At the r²SCAN level, the (10$\bar{1}$0) hexagonal TiCrAs surface (P$\bar{6}$2m, no. 189) (terminated by Ti over As) shows a direction-averaged surface stress (tensile positive) of 1.4 N/m. According to r²SCAN, the (101) surface of KRh2P2 (I4/mmm) (ending in half a plane of K over Rh) has a direction-averaged surface stress (tensile positive) of -0.1 N/m. According to r²SCAN, the (001) orthorhombic Ca$_{3}$Au surface (Pnma, no. 62) (terminated by 2 Ca over Ca) has a direction-averaged surface stress (tensile positive) of 0.5 N/m. At the r2SCAN+rVV10 level, the (010) monoclinic HgZn$_{2}$Te$_{3}$ surface (Cc, no. 9) (terminated by HgZnTe$_{2}$ over Te) shows a direction-averaged surface stress (tensile positive) of 0.2 N/m. According to r2SCAN+U, the (100) cubic ZrVF$_{6}$ surface (Fm$\bar{3}$m, no. 225) (terminated by a half-occupied layer of F over ZrVF$_{4}$, 2 F and ZrVF$_{4}$) has a direction-averaged surface stress (tensile positive) of 0.2 N/m. According to r²SCAN, the (100) surface of NiHg4 (Im-3m) (ending in half a plane of Hg over Ni) has a direction-averaged surface stress (tensile positive) of -0.6 N/m. At the r2SCAN+rVV10 level, the (001) surface of CHKN2 (P212121) (ending in H over CNH) shows a direction-averaged surface stress (tensile positive) of 0.3 N/m. At the r²SCAN level, elpasolite Cs2NaBiF6(100) surface (outermost layer a half layer of Cs2F2, subsurface NaBiF4) shows a direction-averaged surface stress (tensile positive) of 0.6 N/m. At the r2SCAN+rVV10 level, the (10$\bar{1}$) 1T''-niobium ditelluride surface (terminated by Te over Nb) shows a direction-averaged surface stress (tensile positive) of 0.6 N/m. At the r²SCAN level, the (010) monoclinic Zn$_{2}$AsPO$_{7}$ surface (Cm, no. 8) (terminated by Zn over O) shows a direction-averaged surface stress (tensile positive) of -2.7 N/m. According to r²SCAN, the (100) tetragonal CaLaRh$_{2}$N$_{2}$ surface (P$\bar{4}$m2, no. 115) (terminated by a half-occupied layer of CaLaN over Rh$_{2}$N) has a direction-averaged surface stress (tensile positive) of 1.0 N/m. According to r²SCAN, the (001) tetragonal Mg$_{3}$Pd$_{4}$In surface (I4/mmm, no. 139) (terminated by a half-occupied layer of MgIn over 2 Pd) has a direction-averaged surface stress (tensile positive) of 1.9 N/m. According to r²SCAN, the (011) orthorhombic CaV$_{3}$Sb$_{4}$ surface (Fmmm, no. 69) (terminated by Sb over Sb) has a direction-averaged surface stress (tensile positive) of 0.4 N/m. According to r²SCAN, the (011) α-strontium pyrophosphate surface (terminated by Sr over O) has a direction-averaged surface stress (tensile positive) of -0.3 N/m. At the r²SCAN level, the (001) orthorhombic Pt$_{2}$Ge$_{3}$ surface (Pnma, no. 62) (terminated by Ge over Ge and Ge) shows a direction-averaged surface stress (tensile positive) of -1.7 N/m. According to r²SCAN, the (01$\bar{1}$1) trigonal Co$_{2}$Al$_{2}$Si surface (P$\bar{3}$m1, no. 164) (terminated by Al over Co) has a direction-averaged surface stress (tensile positive) of 1.9 N/m. According to r²SCAN, the (001) tetragonal AgCu$_{2}$MnSe$_{4}$ surface (I$\bar{4}$2m, no. 121) (terminated by a half-occupied layer of Cu over 2 Se) has a direction-averaged surface stress (tensile positive) of -0.3 N/m. At the r²SCAN level, the (110) surface of Ba2Cu3P4 (Ibam) (ending in P over Ba) shows a direction-averaged surface stress (tensile positive) of 0.1 N/m. At the r2SCAN+rVV10 level, the (101) triclinic C$_{12}$H$_{12}$F$_{4}$O$_{8}$Zn surface (P$\bar{1}$, no. 2) (terminated by H (out of HF) over H, a half-occupied layer of H$_{2}$C$_{2}$O$_{2}$, F (out of HF) and H$_{2}$CF) shows a direction-averaged surface stress (tensile positive) of 0.2 N/m. According to r²SCAN, the (100) orthorhombic ScAu$_{3}$ surface (Pmmn, no. 59) (terminated by ScAu$_{3}$ over ScAu$_{3}$) has a direction-averaged surface stress (tensile positive) of 2.0 N/m. At the r²SCAN level, the (101) tetragonal Pd$_{2}$Be surface (I4/mmm, no. 139) (terminated by a half-occupied layer of Be over Pd) shows a direction-averaged surface stress (tensile positive) of 0.9 N/m. At the r²SCAN level, the (001) orthorhombic SrAu$_{3}$In$_{3}$ surface (Pmmn, no. 59) (terminated by Au over 2 In) shows a direction-averaged surface stress (tensile positive) of 0.8 N/m. According to r²SCAN, the (10$\bar{1}$0) 6H-perovskite Ba$_{3}$MgRu$_{2}$O$_{9}$ surface (terminated by Ba$_{2}$O$_{2}$ (out of Ba$_{2}$Ru$_{2}$O$_{2}$) over 2 O, 2 Ru (out of Ba$_{2}$Ru$_{2}$O$_{2}$) and 4 O) has a direction-averaged surface stress (tensile positive) of 1.6 N/m. According to r²SCAN, the (110) surface of ScCo (Pm-3m) (ending in ScCo over ScCo) has a direction-averaged surface stress (tensile positive) of 0.8 N/m. According to r²SCAN, the (210) tetragonal Ru$_{4}$Al$_{3}$B$_{2}$ surface (P4/mmm, no. 123) (terminated by a half-occupied layer of Al over Ru) has a direction-averaged surface stress (tensile positive) of 1.9 N/m. According to r²SCAN, the (111) cubic Pt$_{3}$In$_{7}$ surface (Im$\bar{3}$m, no. 229) (terminated by In over Pt$_{3}$In$_{3}$) has a direction-averaged surface stress (tensile positive) of 0.1 N/m. According to r²SCAN, the (101) tetragonal YbNi$_{2}$Ge$_{2}$ surface (I4/mmm, no. 139) (terminated by a half-occupied layer of Yb over Ni) has a direction-averaged surface stress (tensile positive) of 0.5 N/m. At the r2SCAN+rVV10 level, the (010) surface of VO(S2O7)(SO4) (P-1) (ending in O over O and O) shows a direction-averaged surface stress (tensile positive) of -0.1 N/m. At the r²SCAN level, the (001) orthorhombic Sc$_{7}$AsS$_{5}$ surface (Cmcm, no. 63) (terminated by a half-occupied layer of ScAs over Sc) shows a direction-averaged surface stress (tensile positive) of 0.5 N/m. At the r²SCAN level, the (116) surface of Ca2Pt7AlP3 (I-4m2) (ending in PtP over 2 Pt) shows a direction-averaged surface stress (tensile positive) of 1.8 N/m. According to r²SCAN, the (010) surface of CaLaTi2O6 (Pmn21) (ending in 2 O over La) has a direction-averaged surface stress (tensile positive) of 0.8 N/m. At the r²SCAN level, the (111) cubic Ba$_{2}$RuH$_{6}$ surface (Fm$\bar{3}$m, no. 225) (terminated by Ba over 3 H) shows a direction-averaged surface stress (tensile positive) of 1.2 N/m.